First-principles data

| Formula | System | Theory | Si-Cl distance at the transition state (a bond that the reaction forms) [Å] | Ge-Cl distance at the transition state (a bond that the reaction breaks) [Å] | Si-Ge distance at the transition state (a bond that the reaction breaks, shortest of 3) [Å] | Si-Ge distance at the transition state (a bond that the reaction breaks, longest of 3) [Å] | Lower bound on the transition state's imaginary frequency [cm-1] |
|---|---|---|---|---|---|---|---|
| Si(100)-(2×1) passivated with one Cl per dimer atom (two per dimer) | etch step (*Ge)2(*GeCl)SiCl → the surface without it + SiCl2(g) (SiCl2 leaving, with its neighbour's Cl; Ge in place of three of the site's Si neighbours), 1.18 nm² slab cell | r²SCAN+rVV10 | 2.07 | 4.71 | 2.89 | 4.59 | 32 |